First-principles data

| Compound | Case | Theory | Remark | Total energy relative to the AbA BaB configuration [meV per unit cell] | Potential step ΔV (upper minus lower vacuum) [mV] | Δn<sub>e</sub> transferred from the lower to the upper layer [×10¹² cm⁻²] |
|---|---|---|---|---|---|---|
| bilayer of H-MoSeTe (Se-Mo-Te from the bottom) in AbA CbC stacking | anion positions in capital letters, lowest atomic plane first | r2SCAN+rVV10 | not checked against measurements | 26.55 | 1395.9 | 5.63 |